We ran r²SCAN on Cu₂FeSe₄Si (I4̄2m, tetragonal) and found that its bulk modulus is 72 GPa.
When OY (R3̄m, rhombohedral) is calculated with r²SCAN, the bulk modulus is 113 GPa.
We ran DFT-LDA on CdCu₂Se₄Sn (I4̄2m, tetragonal) and found that its bulk modulus is 69 GPa.
When Pr4SbTe3 (I4/mmm) is calculated with r²SCAN+rVV10, the bulk modulus is 62 GPa.